Calculated properties

gaseous MoO2(acac)2, 10 Pa in 100 Pa of N2, acac: acetylacetonate
functional: unimolecular rate theory on r2SCAN-D4//PBE0-D3(BJ)
remark: the same calculation in ωB97M-V missed its lab check on main-group rates
log10 of the total unimolecular decomposition rate constant in s⁻¹ at 100 °C, one-step channels: -10.8
log10 of the total unimolecular decomposition rate constant in s⁻¹ at 200 °C, one-step channels: -5.9
log10 of the total unimolecular decomposition rate constant in s⁻¹ at 300 °C, one-step channels: -2.7
log10 of the total unimolecular decomposition rate constant in s⁻¹ at 400 °C, one-step channels: -0.4
T at which k<sub>uni</sub>,tot = 0.01 s⁻¹ (one-step decomposition): 325 °C

gaseous SiI3OH, 10 Pa in 100 Pa of N2
functional: unimolecular rate theory on PBE0-D3(BJ)
remark: the same calculation in ωB97M-V missed its lab check on main-group rates
log10 of the total unimolecular decomposition rate constant in s⁻¹ at 100 °C, one-step channels: -18.8
log10 of the total unimolecular decomposition rate constant in s⁻¹ at 200 °C, one-step channels: -12.1
log10 of the total unimolecular decomposition rate constant in s⁻¹ at 300 °C, one-step channels: -7.7
log10 of the total unimolecular decomposition rate constant in s⁻¹ at 400 °C, one-step channels: -4.6
T at which k<sub>uni</sub>,tot = 0.01 s⁻¹ (one-step decomposition): 515 °C

gaseous CH3F, 10 Pa in 100 Pa of N2
functional: unimolecular rate theory on ωB97M-V//PBE0-D3(BJ)
remark: this method missed its lab check on main-group rates
log10 of the total unimolecular decomposition rate constant in s⁻¹ at 100 °C, one-step channels: -42.8
log10 of the total unimolecular decomposition rate constant in s⁻¹ at 200 °C, one-step channels: -31.1
log10 of the total unimolecular decomposition rate constant in s⁻¹ at 300 °C, one-step channels: -23.4
log10 of the total unimolecular decomposition rate constant in s⁻¹ at 400 °C, one-step channels: -18.1

gaseous Al(N(CH3)2)2Cl, 10 Pa in 100 Pa of N2
functional: unimolecular rate theory on r2SCAN-D4//PBE0-D3(BJ)
remark: the same calculation in ωB97M-V missed its lab check on main-group rates
log10 of the total unimolecular decomposition rate constant in s⁻¹ at 100 °C, one-step channels: -9.1
log10 of the total unimolecular decomposition rate constant in s⁻¹ at 200 °C, one-step channels: -4.3
log10 of the total unimolecular decomposition rate constant in s⁻¹ at 300 °C, one-step channels: -1.2
log10 of the total unimolecular decomposition rate constant in s⁻¹ at 400 °C, one-step channels: 1.0
T at which k<sub>uni</sub>,tot = 0.01 s⁻¹ (one-step decomposition): 270 °C

gaseous Al(N(CH3)2)(CH3)2, 10 Pa in 100 Pa of N2
functional: unimolecular rate theory on PBE0-D3(BJ)
remark: the same calculation in ωB97M-V missed its lab check on main-group rates
log10 of the total unimolecular decomposition rate constant in s⁻¹ at 100 °C, one-step channels: -9.3
log10 of the total unimolecular decomposition rate constant in s⁻¹ at 200 °C, one-step channels: -4.5
log10 of the total unimolecular decomposition rate constant in s⁻¹ at 300 °C, one-step channels: -1.4
log10 of the total unimolecular decomposition rate constant in s⁻¹ at 400 °C, one-step channels: 0.9
T at which k<sub>uni</sub>,tot = 0.01 s⁻¹ (one-step decomposition): 275 °C

gaseous Al(N(CH3)2)(C2H5)2, 10 Pa in 100 Pa of N2
functional: unimolecular rate theory on ωB97M-V//PBE0-D3(BJ)
remark: this method missed its lab check on main-group rates
log10 of the total unimolecular decomposition rate constant in s⁻¹ at 100 °C, one-step channels: -9.7
log10 of the total unimolecular decomposition rate constant in s⁻¹ at 200 °C, one-step channels: -4.8
log10 of the total unimolecular decomposition rate constant in s⁻¹ at 300 °C, one-step channels: -1.7
log10 of the total unimolecular decomposition rate constant in s⁻¹ at 400 °C, one-step channels: 0.6
T at which k<sub>uni</sub>,tot = 0.01 s⁻¹ (one-step decomposition): 290 °C

gaseous AlHI2, 10 Pa in 100 Pa of N2
functional: unimolecular rate theory on PBE0-D3(BJ)
remark: the same calculation in ωB97M-V missed its lab check on main-group rates
log10 of the total unimolecular decomposition rate constant in s⁻¹ at 100 °C, one-step channels: -19.4
log10 of the total unimolecular decomposition rate constant in s⁻¹ at 200 °C, one-step channels: -12.9
log10 of the total unimolecular decomposition rate constant in s⁻¹ at 300 °C, one-step channels: -8.8
log10 of the total unimolecular decomposition rate constant in s⁻¹ at 400 °C, one-step channels: -5.9
T at which k<sub>uni</sub>,tot = 0.01 s⁻¹ (one-step decomposition): 615 °C

gaseous Al(N(CH3)2)2(dmap), 10 Pa in 100 Pa of N2, dmap: 1-dimethylamino-2-propoxide
functional: unimolecular rate theory on ωB97M(2)//PBE0-D3(BJ)
remark: the same calculation in ωB97M-V missed its lab check on main-group rates
log10 of the total unimolecular decomposition rate constant in s⁻¹ at 100 °C, one-step channels: -11.1
log10 of the total unimolecular decomposition rate constant in s⁻¹ at 200 °C, one-step channels: -6.0
log10 of the total unimolecular decomposition rate constant in s⁻¹ at 300 °C, one-step channels: -2.7
log10 of the total unimolecular decomposition rate constant in s⁻¹ at 400 °C, one-step channels: -0.3
T at which k<sub>uni</sub>,tot = 0.01 s⁻¹ (one-step decomposition): 325 °C